Computed values

Calculations on the reaction Mg(C5H5)2(g) → MgC5H5* + C5H5* (dissociative adsorption; MgC5H5 goes to the N atom and C5H5 to the Ga atom) at two top atoms that face each other across a trough (bare Ga and bare N) on bare GaN(101̄0) surface (A = 1.32 nm² per surface cell) with r²SCAN+rVV10 (remark: this method missed its lab check on barriers; a higher saddle may lie on the way; a lower path may exist; crowded by its periodic images; the saddle covers only a later part of the step) yield an activation barrier (from the start of the path) of 0.43 eV and a transition-state energy (relative to the separated reactants) of -2.28 eV.

With PBE0-D3(BJ) on r²SCAN+rVV10 geometries, we obtain for the reaction Si-O + H2S → Si-SH + H-O of one molecule with one Si-O bond in P-doped silica glass (PSG, atomic P/Si = 1/8, Si₃₂P₄O₇₄ supercell) (at the bond with the lowest-energy activated complex found) (remark: barely checked against measurements; the glass is a bond-switching model; probably about 0.2 eV too low, to judge by coupled cluster on molecules) an activation barrier (from the molecule's lowest state beside the bond) of 1.38 eV.

With r²SCAN+rVV10, we obtain for the reaction N-H* + FeCp2 → N-Fe(C5H5)* + CpH (first ligand exchange) on β-Si₃N₄(0001) bearing 6.0 NH₂ groups and 6.0 NH groups per nm² (A = 1.50 nm² per surface cell) (remark: this method missed its lab check on barriers; a spin crossing wasn't calculated; its electronic state is in doubt) an activation barrier (from the adsorbed state) of 2.85 eV, a transition-state energy (relative to the separated reactants) of 2.31 eV, a reverse barrier (from the adsorbed products) of 1.09 eV and an overall barrier (largest rise from any state to a later one, desorption included) of 2.85 eV.

Calculations on the etch step (*O)2SiCl2 + HCl(g) → (*O)SiCl3 + *OH (HCl breaking the Si-O back bond; once the site has reacted with 1 HCl) on hydroxylated α-cristobalite SiO₂(101) (4.9 OH/nm², single silanols) (simulation cell of 1.63 nm²) with RPBE//r²SCAN+rVV10 (remark: r2SCAN+rVV10 missed its lab check on barriers) yield an activation barrier (from the adsorbed state) of 1.85 eV, a transition-state energy (relative to the separated reactants) of 1.75 eV and a reverse barrier of 0.66 eV.

With HSE06-D3(BJ)//r²SCAN+rVV10, we obtain for the etch step (*Ge)2GeCl2 → the surface without it + GeCl2(g) (GeCl2 leaving; once the site has reacted with 1 HCl) on germanium (100) surface in the 2×1 reconstruction with one hydrogen atom at each end of every dimer (simulation cell of 1.28 nm²) (remark: r2SCAN+rVV10 missed its lab check on barriers; the saddle may be that of another motion) an activation barrier of 2.16 eV, a reverse barrier (from the adsorbed products) of 0.10 eV and an overall barrier (largest rise from any state to a later one, desorption included) of 2.89 eV.

With rev-vdW-DF2//r²SCAN+rVV10, we obtain for the reaction CH3* + H* → CH4(g) (recombinative desorption) at two neighbouring top atoms (N-CH3 and N-H) on (0001̄) surface of InN, hydrogen-terminated away from the reaction site (75% H coverage of the top-layer atoms, lateral cell area 1.30 nm²) (remark: r2SCAN+rVV10 missed its lab check on barriers; a higher saddle may lie on the way; a spin crossing wasn't calculated; its electronic state is in doubt; the saddle covers only part of the step) an activation barrier of 3.84 eV and a reverse barrier (from the adsorbed products) of 0.31 eV.

With rev-vdW-DF2//r²SCAN+rVV10, we obtain for the reaction Cl* + H* → HCl(g) (recombinative desorption) at the two atoms of one dimer (Si-Cl and Si-H) on otherwise clean Si₀.₅Ge₀.₅(001)-(2×1) (A = 2.46 nm² per surface cell) (remark: r2SCAN+rVV10 missed its lab check on barriers; a lower path may exist; one random arrangement of the alloy; the saddle may be that of another motion) an activation barrier of 2.55 eV, a reverse barrier (from the adsorbed products) of 0.05 eV and an overall barrier (largest rise from any state to a later one, desorption included) of 2.55 eV.

Calculations on the reaction H2(g) + CH3* → H* + CH4(g) (exchange with a surface group; the molecule's H atom bonds to the surface group's C atom, and the rest of the molecule stays on the surface) at a surface In atom on InSb (110) surface, otherwise clean (H on an adjacent Sb, 1.80 nm² surface cell) with HSE06-D3(BJ)//r²SCAN+rVV10 (remark: not checked against measurements) yield an activation barrier (from the adsorbed state) of 1.42 eV, a transition-state energy (relative to the separated reactants) of 1.31 eV, a reverse barrier (from the adsorbed products) of 1.69 eV and an overall barrier (largest rise from any state to a later one, desorption included) of 1.42 eV.